Computed values

compound & space group & case & method & remark & result \\
\hline
3C-SiC & F-43m & vacancy of Si next to interstitial H, 3C polytype, charge 0, spin 3/2, about C3v symmetry & DD-PBE0 on HSE06 geometries & such values missed their lab check; a state with opposed spins is lower; not HSE06's ground state; not corrected for spin contamination & ZFS parameter D (spin-spin only) 1252 MHz; unsigned ZFS E value (electron spin dipolar term only) 0.00 MHz \\
F_ad on free-standing ML GaSe & - & - & HSE & the same atoms are lower as another defect; such sites, shapes and spins missed their lab check & F height above the top atomic layer in charge state 0 2.25 angstrom; Bader charge of the F atom in charge state 0 -0.75 e; total magnetic moment (spin only) in charge state -1 0.0 μ_B; distance from F to the nearest Ga atom, charge state q = -1 1.79 angstrom; F height above the top atomic layer in charge state -1 2.18 angstrom; Bader charge of the F atom in charge state -1 -0.77 e \\
non-crystalline In–Ga–Zn oxide with [In]:[Ga]:[Zn] = 4:2:3 & - & O atom (bonded to 4 In at 2.09 to 2.28 Å), quenched, defect-free, sample ID 5 & r²SCAN & such values missed their lab check; a learned potential made the glass & ¹⁷O NMR quadrupolar coupling parameter C_Q -2.54 MHz; quadrupole asymmetry parameter η 0.64 \\
amorphous Al$_2$O$_3$ film with TiN(001) top and bottom electrodes & - & O atom (bonded to 3 Al at 1.74 to 1.82 Å; 3.9 Å into the amorphous Al2O3 from the electrode's outer plane) in a stack & LAK ΔSCF on r²SCAN geometries & atoms' shifts narrowly missed their lab check; one small model of the interface; the stack has a lower, rebuilt form; the shift's zero is unsure by a few tenths of an eV & O 1s core-electron binding energy shift (ΔCEBE), zeroed at the mean for amorphous Al$_2$O$_3$ lying 3 to 5.5 Å from the metal 0.02 eV \\
β-trisilicon tetranitride & No. 176 & H interstitial, μ$_{tot}$(q = +1) = 0 μB, μ$_{tot}$(q = 0) = 1 μB, q = +1 in a metastable atomic configuration & r²SCAN & a lower electronic state was found; one charge is never the lowest (negative U); one vibration describes it poorly; from an extrapolated curve; such values missed their lab check & Huang–Rhys S of the final charge state 0 after a vertical transition at the geometry of charge state +1 37 \\
reaction of Ni(CH$_2$CHCH$_2$)$_2$ with CH$_3$OH to form Ni(CH$_2$CHCH$_2$)(CH$_3$O) and CH$_3$CHCH$_2$ in the gas phase & - & - & PBE0-D3(BJ)//ωB97X-D3(BJ) & the same calculation in ωB97M-V missed its lab check on transition metals' reaction enthalpies & ΔH$_{rxn}$ at 298 K 68.8 kJ/mol \\
CH$_3$CO* dissociation into CH$_3$* and CO* on Ni(111) & - & - & harmonic transition-state theory on RPBE//rev-vdW-DF2 & - & log10 of the forward rate coefficient in s⁻¹ at 200 °C 3.4; log10 of the forward rate coefficient in s⁻¹ at 300 °C 5.2; log10 of the forward rate coefficient in s⁻¹ at 400 °C 6.4; log10 of the reverse rate constant in s⁻¹ at 300 °C, per site at unit coverages -1.2 \\
B-substituted Al$_{0.67}$Sc$_{0.33}$N in the layered hexagonal phase, kept flat, with B at 12.5% cation-site occupancy & - & cell and ions relaxed to zero stress, single Al$_{26}$Sc$_{16}$B$_6$N$_{48}$ SQS cell & DFT-LDA & not checked against measurements & total energy relative to the wurtzite structure 181.7 meV per formula unit \\
β-ZrF4(100) with one added ZrF4 unit & - & reaction Zr* + 4 F* + 3 CH4(g) → ZrF(CH3)3(g) + 3 HF(g) at the added Zr atom (originally bonded to 6 F), 1.54 nm² cell & r²SCAN+rVV10 & this method missed its lab check on which materials etch & overall reaction energy, normalised to the number of atoms removed 9.47 eV \\
HfZrO4 & Pc & Pt on Hf's site, net spin 0 μB at charge -2 and 1 μB at charge -3, in a metastable form at charge -3 & HISS & one charge is never the lowest (negative U); such values missed their lab check & optical ionization energy (vertical) for electron detrapping from charge -3 2.60 eV \\
a free-standing (-111) film of 2 cation layers cut from monoclinic (P21/c) HfO2 & - & with 4 H2O taken up on each face per 44 Å² cell & r²SCAN+rVV10 & not checked against measurements; some molecules are loosely bound and turn easily; sensitive to the arrangement of H; the k-mesh can miss a band edge & ionisation energy I (mean of top and bottom faces) 5.48 eV; mean of the top- and bottom-surface EAs 0.66 eV; calculated band-gap energy (counting any surface states) 4.82 eV \\
gas-phase reaction W(NtBu)2Me2 → W(NtBu)2Me + Me & - & - & r²SCAN-D4//PBE0-D3(BJ) & - & ΔH$_{diss}$(298 K) of the bond 314.3 kJ/mol \\
polar orthorhombic (Pca21) Hf0.5Zr0.5O2 with Al on 6.25% of the cation sites and Ta on 6.25% of the cation sites & - & stress-free, one quasi-random Hf14Zr14Al2Ta2O64 cell, lowest unconstrained path found for polarization reversal in 32 formula units & r²SCAN & not checked against measurements & switching barrier E$_b$ 22.8 meV per formula unit \\
the Ta adatom on Si/Ta-terminated CuAl2-type Ta2Si(110) & - & ideal cut, lowest-energy termination & r²SCAN + transition-state theory with r²SCAN vibrations & this method missed its lab check on pure metals' adatoms; its lowest form is Ta on Si's site plus Si adatom; this ideal face wouldn't be stable in equilibrium & log10 of the single-defect diffusivity transverse to [001] in cm² s⁻¹ at 300 °C -21.0; base-10 logarithm of the surface mass-transport coefficient δD in cm³ s⁻¹ across [001] at 100 °C, stoichiometric material -58.6; base-10 logarithm of the surface mass-transport coefficient δD in cm³ s⁻¹ across [001] at 300 °C, stoichiometric material -41.4; base-10 logarithm of the surface mass-transport coefficient δD in cm³ s⁻¹ across [001] at 400 °C, stoichiometric material -36.6 \\
amorphous InGaZnO4 & - & O atom (of a hydroxyl; neighbours Ga at 1.98 Å (which has 5 O), In at 2.21 Å (5 O), In at 2.54 Å (6 O); H at 0.975 Å; 0.98 Å from the defect) at interstitial H (charge +1; as a hydroxyl; nearest metals Ga at 2.5 Å, In at 2.7 Å, In at 2.8 Å, Ga at 3.1 Å and In at 3.1 Å) & r²SCAN ΔSCF & a learned potential made the glass; without the cell's charged background, about 0.2 eV higher per unit of positive charge & E$_B$(O 1s) − ⟨E$_B$(O 1s, defect-free film)⟩ 1.95 eV \\
the transition state of the gas-phase reaction MoOCl4 + C6H5OH → Mo(OC6H5)(OH)Cl4 & - & singlet path; second reactant: a molecular model of a phenolic hydroxyl; surface modeled: an oxidised carbon mask, or a resist & ωB97X-D3(BJ) & - & bond-breaking H···O distance 1.32 angstrom; MBO of the breaking H–O bond 0.30; incipient Mo–O bond distance 2.10 angstrom; Mo–O Mayer bond order (forming bond) 0.63; incipient H–O bond distance 1.13 angstrom; H–O Mayer bond order (forming bond) 0.59 \\